Computed values

Task: estimate the PBEsol (partly with r2SCAN force constants) + T-matrix and Boltzmann transport result for the point defect Ni$_{\mathrm{In}}$ in cubic indium phosphide (F$\bar{4}$3m, No. 216) (q = -1, 2 unpaired spins, without phonon-carrier scattering) (remark: the same calculation in r2SCAN missed its lab check on dopants that give free carriers; the defect's scattering is probably a little low; leaves out scattering by the defect's spin or reorientation; from a small supercell, whose images affect the defect strongly; sensitive to a small gap between the defect's levels).
Answer: defect concentration giving Δκ$_{L}$/κ$_{L}$,0 = −10% at room temperature 1.2e+18 cm^-3 and defect concentration giving Δκ$_{L}$/κ$_{L}$,0 = −50% at room temperature 1.8e+19 cm^-3